{"compound": "AgW3O9F", "space_group": "Cc", "method": "r2SCAN", "EFG tensor eigenvalue Vzz for Ag [×10²¹ V/m²]": -9.03, "Ag-site field-gradient asymmetry parameter": 0.06, "EFG tensor eigenvalue Vzz for F [×10²¹ V/m²]": 11.1, "F-site field-gradient asymmetry parameter": 0.01}
{"compound": "trigonal ordered Ba0.25Sr0.75Mg2", "space_group": "#156", "method": "r2SCAN", "EFG tensor eigenvalue Vzz for Ba [×10²¹ V/m²]": 1.27, "Ba-site field-gradient asymmetry parameter": 0.00, "Ba NQCC (absolute value) [MHz]": 7.27, "highest NQR transition frequency for Ba [MHz]": 3.64}
{"compound": "rhombohedral CuTi3S6 (copper titanium sulfide)", "space_group": "#148", "method": "r2SCAN", "EFG tensor eigenvalue Vzz for Cu [×10²¹ V/m²]": 1.11, "Cu-site field-gradient asymmetry parameter": 0.00, "Cu NQCC (absolute value) [MHz]": 5.91, "highest NQR transition frequency for Cu [MHz]": 2.95, "EFG tensor eigenvalue Vzz for S [×10²¹ V/m²]": 3.27, "S-site field-gradient asymmetry parameter": 0.09}
{"compound": "tetragonal Ti8Ni3Ag intermetallic", "space_group": "#123", "method": "r2SCAN", "EFG tensor eigenvalue Vzz for Ag [×10²¹ V/m²]": -5.19, "Ag-site field-gradient asymmetry parameter": 0.00}
{"compound": "tetragonal Sr8Rh3TaO16 (strontium rhodium tantalum oxide)", "space_group": "#82", "method": "r2SCAN", "EFG tensor eigenvalue Vzz for Ta [×10²¹ V/m²]": 8.60, "Ta-site field-gradient asymmetry parameter": 0.00, "Ta NQCC (absolute value) [MHz]": 659, "highest NQR transition frequency for Ta [MHz]": 141}
{"compound": "orthorhombic SrWON2", "space_group": "#26", "method": "r2SCAN", "EFG tensor eigenvalue Vzz for O [×10²¹ V/m²]": 3.66, "O-site field-gradient asymmetry parameter": 0.40, "O NQCC (absolute value) [MHz]": 2.26, "highest NQR transition frequency for O [MHz]": 0.660}
{"compound": "tetragonal AlCrNbO6 (aluminum chromium niobium oxide)", "space_group": "#102", "method": "r²SCAN+U", "EFG tensor eigenvalue Vzz for Al [×10²¹ V/m²]": 0.39, "Al-site field-gradient asymmetry parameter": 0.41, "Al NQCC (absolute value) [MHz]": 1.37, "highest NQR transition frequency for Al [MHz]": 0.398, "EFG tensor eigenvalue Vzz for Cr [×10²¹ V/m²]": -8.53, "Cr-site field-gradient asymmetry parameter": 0.27}
{"compound": "RbK2TeF", "space_group": "P4/mmm", "method": "r²SCAN+rVV10", "EFG tensor eigenvalue Vzz for Rb [×10²¹ V/m²]": -3.51, "Rb-site field-gradient asymmetry parameter": 0.00, "Rb NQCC (absolute value) [MHz]": 11.3, "highest NQR transition frequency for Rb [MHz]": 5.66, "EFG tensor eigenvalue Vzz for K [×10²¹ V/m²]": -1.85, "K-site field-gradient asymmetry parameter": 0.02}
{"compound": "tetragonal LaCrFeP2 (lanthanum chromium iron phosphide)", "space_group": "#119", "method": "r2SCAN", "EFG tensor eigenvalue Vzz for La [×10²¹ V/m²]": -6.29, "La-site field-gradient asymmetry parameter": 0.00, "La NQCC (absolute value) [MHz]": 31.3, "highest NQR transition frequency for La [MHz]": 6.71, "EFG tensor eigenvalue Vzz for Cr [×10²¹ V/m²]": 1.69, "Cr-site field-gradient asymmetry parameter": 0.00}
{"compound": "monoclinic ordered ScPtIn0.5Al1.5", "space_group": "#8", "method": "r2SCAN", "EFG tensor eigenvalue Vzz for In [×10²¹ V/m²]": 3.51, "In-site field-gradient asymmetry parameter": 0.48, "In NQCC (absolute value) [MHz]": 65.5, "highest NQR transition frequency for In [MHz]": 10.7}
{"compound": "orthorhombic SrZnOTe", "space_group": "#36", "method": "r2SCAN", "EFG tensor eigenvalue Vzz for Sr [×10²¹ V/m²]": -8.43, "Sr-site field-gradient asymmetry parameter": 0.79, "Sr NQCC (absolute value) [MHz]": 62.2, "highest NQR transition frequency for Sr [MHz]": 9.81, "EFG tensor eigenvalue Vzz for Zn [×10²¹ V/m²]": -8.03, "Zn-site field-gradient asymmetry parameter": 0.14}
{"compound": "orthorhombic IrCuB (iridium copper boride)", "space_group": "#43", "method": "r2SCAN", "EFG tensor eigenvalue Vzz for Cu [×10²¹ V/m²]": 2.72, "Cu-site field-gradient asymmetry parameter": 0.65, "Cu NQCC (absolute value) [MHz]": 14.5, "highest NQR transition frequency for Cu [MHz]": 7.72, "EFG tensor eigenvalue Vzz for B [×10²¹ V/m²]": -1.21, "B-site field-gradient asymmetry parameter": 0.74}
{"compound": "orthorhombic Ba2YScO5 (barium yttrium scandium oxide)", "space_group": "#36", "method": "r2SCAN", "EFG tensor eigenvalue Vzz for Y [×10²¹ V/m²]": 10.0, "Y-site field-gradient asymmetry parameter": 0.31, "EFG tensor eigenvalue Vzz for Sc [×10²¹ V/m²]": 1.18, "Sc-site field-gradient asymmetry parameter": 0.29, "Sc NQCC (absolute value) [MHz]": 6.27, "highest NQR transition frequency for Sc [MHz]": 1.33}
{"compound": "Fr5Pt3N3", "space_group": "P-62m", "method": "r²SCAN+rVV10", "EFG tensor eigenvalue Vzz for N [×10²¹ V/m²]": -3.44, "N-site field-gradient asymmetry parameter": 0.46, "N NQCC (absolute value) [MHz]": 1.70, "highest NQR transition frequency for N [MHz]": 1.47}
{"compound": "trigonal Ti8Sn4ON3", "space_group": "#164", "method": "r2SCAN", "EFG tensor eigenvalue Vzz for O [×10²¹ V/m²]": -1.33, "O-site field-gradient asymmetry parameter": 0.00, "O NQCC (absolute value) [MHz]": 0.822, "highest NQR transition frequency for O [MHz]": 0.247}
{"compound": "orthorhombic In14SnSb (indium tin antimonide)", "space_group": "#38", "method": "r2SCAN", "EFG tensor eigenvalue Vzz for Sn [×10²¹ V/m²]": -11.5, "Sn-site field-gradient asymmetry parameter": 0.67, "EFG tensor eigenvalue Vzz for Sb [×10²¹ V/m²]": -7.26, "Sb-site field-gradient asymmetry parameter": 0.68, "Sb NQCC (absolute value) [MHz]": 95.4, "highest NQR transition frequency for Sb [MHz]": 26.6}
{"compound": "monoclinic CaMg5S6 (calcium magnesium sulfide)", "space_group": "#12", "method": "r2SCAN", "EFG tensor eigenvalue Vzz for Ca [×10²¹ V/m²]": 0.28, "Ca-site field-gradient asymmetry parameter": 0.53, "Ca NQCC (absolute value) [MHz]": 0.278, "highest NQR transition frequency for Ca [MHz]": 0.058}
{"compound": "Y3Pd2", "space_group": "P4/mbm", "method": "r2SCAN", "EFG tensor eigenvalue Vzz for Pd [×10²¹ V/m²]": -5.41, "Pd-site field-gradient asymmetry parameter": 0.18, "Pd NQCC (absolute value) [MHz]": 86.4, "highest NQR transition frequency for Pd [MHz]": 25.7}
{"compound": "trigonal NaCoZnH6 (sodium cobalt zinc hydride)", "space_group": "#149", "method": "r2SCAN", "EFG tensor eigenvalue Vzz for H [×10²¹ V/m²]": 1.06, "H-site field-gradient asymmetry parameter": 0.54, "H NQCC (absolute value) [MHz]": 0.074, "highest NQR transition frequency for H [MHz]": 0.065}
{"compound": "YMn6Co6", "space_group": "Immm", "method": "r2SCAN", "EFG tensor eigenvalue Vzz for Y [×10²¹ V/m²]": -3.53, "Y-site field-gradient asymmetry parameter": 0.52}
{"compound": "VS2", "space_group": "R-3m", "method": "r²SCAN+rVV10", "EFG tensor eigenvalue Vzz for V [×10²¹ V/m²]": -5.30, "V-site field-gradient asymmetry parameter": 0.00, "V NQCC (absolute value) [MHz]": 6.67, "highest NQR transition frequency for V [MHz]": 1.43}
{"compound": "rhombohedral KNdTe2 (potassium neodymium telluride)", "space_group": "#166", "method": "r²SCAN+rVV10", "EFG tensor eigenvalue Vzz for K [×10²¹ V/m²]": -0.67, "K-site field-gradient asymmetry parameter": 0.00, "K NQCC (absolute value) [MHz]": 0.981, "highest NQR transition frequency for K [MHz]": 0.490, "EFG tensor eigenvalue Vzz for Te [×10²¹ V/m²]": -0.068, "Te-site field-gradient asymmetry parameter": 0.00}
{"compound": "Pd5Cu2Ag2", "space_group": "P-1", "method": "r2SCAN", "EFG tensor eigenvalue Vzz for Cu [×10²¹ V/m²]": -0.38, "Cu-site field-gradient asymmetry parameter": 0.79, "Cu NQCC (absolute value) [MHz]": 2.00, "highest NQR transition frequency for Cu [MHz]": 1.10, "EFG tensor eigenvalue Vzz for Ag [×10²¹ V/m²]": 2.10, "Ag-site field-gradient asymmetry parameter": 0.63}
{"compound": "monoclinic BaCrSe2F", "space_group": "#11", "method": "r2SCAN", "EFG tensor eigenvalue Vzz for Ba [×10²¹ V/m²]": 7.70, "Ba-site field-gradient asymmetry parameter": 0.11, "Ba NQCC (absolute value) [MHz]": 43.9, "highest NQR transition frequency for Ba [MHz]": 22.0, "EFG tensor eigenvalue Vzz for Cr [×10²¹ V/m²]": -1.82, "Cr-site field-gradient asymmetry parameter": 0.49}